DFT results

1T-NbSe2 (space group P-3m1), at 4 GPa
functional: BEEF-vdW
lowest optical phonon at the zone centre (negative if imaginary): 150.1 cm⁻¹